DFT results

Compound	System	Theory	Remark	Result
diffusion of the W vacancy along the coincidence interface of tetragonal WSi2(110) with N-terminated TiN(111)	lattices matched 4:9 by surface cells, in-plane rotation 0.2°, TiN lattice strained to fit by 1.2% and 0.4%	RPBE	the same calculation in r2SCAN missed its lab check; an idealized interface	segregation energy from the same defect in bulk WSi2 (negative if bound) -2.49 eV
XeF2 on an a-HfO2 surface with an OH density of 6.7 nm⁻²	associative (non-dissociative) adsorption at 0.84 nm⁻²	r2SCAN+rVV10	one small patch, and a learned potential made the glass; at best metastable, as a reacted form is lower in r2SCAN+rVV10	shortest bond from adsorbate F to surface Hf 2.46 Å; shortest hydrogen bond (O-H···F, from the surface's H to the acceptor) 1.93 Å; largest change in Xe-F bond length on adsorption 0.049 Å
C/NbSi2(10-12) adlayer system with atomic C on the Si termination	periodic surface cell of 1.53 square nanometres	r2SCAN+rVV10//rev-vdW-DF2	not checked against measurements	mean formation energy per adsorbate (0.7 per nm², against CH4(g) and H2(g)) 2.01 eV
single Ru atom adsorbed on the Cu(100) surface at 1/4 ML S coverage	-	transition-state theory on PBEsol with r2SCAN+rVV10's prefactor	not checked against measurements; functionals disagree on its spin; the added element's arrangement is assumed	rate per path of hopping in the easiest direction (25 °C) 2e-14 s⁻¹; rate per path of hopping in the easiest direction (100 °C) 4.1e-09 s⁻¹; rate per path of hopping in the easiest direction (250 °C) 0.0047 s⁻¹; rate per path of hopping in the easiest direction (400 °C) 11 s⁻¹
heavily germanium-doped GaN (P63mc, 6.25% of the nitrogen replaced, 2.7×10²¹ dopant atoms/cm³)	neutral dopants in a periodic supercell, undoped r2SCAN lattice parameters, without SOC	LAK on r2SCAN geometries	not checked against measurements; the valence band edge is ill-defined	shift on doping of the lowest level into which the valence band edge splits (majority spin) -0.153 eV; spectral weight of the lowest level into which the valence band edge splits (majority spin) 65 %; shift on doping of the second-lowest level into which the valence band edge splits (majority spin) 1.934 eV; spectral weight of the second-lowest level into which the valence band edge splits (majority spin) 19 %
N substituting for one Ti atom 4.2 Å beneath the Si-terminated (021) surface of C49-TiSi2	axes a < c < b, N relaxes off the site	RPBE on rescaled rev-vdW-DF2 geometries	the same calculation in rev-vdW-DF2 missed its lab check on pure metals; the real surface would probably be partly covered by its own adatoms	substitution energy (N taken from gaseous NH3 minus 3/2 H2, Ti returned to solid Ti) 3.77 eV; segregation energy (from the like site 4.5 Å deep, negative if this site is favored) -0.31 eV
H-transfer step from adsorbed SiH2Cl2 to the Ir(111) surface, SiH2Cl2* → SiHCl2* + H*	-	harmonic transition-state theory on r2SCAN+rVV10//rev-vdW-DF2	the same calculation in rev-vdW-DF2 missed its lab check on barriers; it probably has a faster way to split; no saddle, as the path falls straight to the products; a reactant or product has no intact minimum	log10 of the backward rate constant in s⁻¹ (300 °C, per site at unit coverages) 3.0
amorphous InGaZnO4	O atom (bonded to 3 In, 1 Ga and 1 Zn; 3.86 Å from the defect) at an O vacancy (charge 0; the missing O was bonded to 1 In, 1 Ga and 2 Zn; nearest metals Zn at 1.5 Å, Ga at 2.0 Å, Zn at 2.3 Å, In at 2.9 Å and Ga at 3.3 Å)	r2SCAN	not checked against measurements; a learned potential made the glass; with the core hole its sign may differ	initial-state O 1s binding-energy shift (relative to its element's mean in the defect-free film) -0.08 eV; initial-state O 1s binding-energy shift (relative to the same atom without the defect) -0.17 eV